Within MS-B86bl, Ir6Zn3AlGa2 intermetallic (Immm) is found to have a D(E) averaged from about 0.4 eV below to about 0.4 eV above EF of 0.313 states/eV per atom and an energy relative to the composition-weighted average of Ir2ZnGa and Ir2ZnAl in their Fm-3m forms of -2.001 meV per atom.
Within DFT-LDA, CdGa4P4S (R3m) (remark: doubtful: it includes the strain energy of another functional's geometry) is found to have a ΔEf of -0.45 eV atom⁻¹.
Within vdW-DF3-opt1, Hf2TaNbC4 (Pmm2) is found to have a volume of 11.6 A^3/atom.
KBrI2 (P63/mmc) was studied in DFT-LDA, where its low-frequency dielectric constant equals 7.1.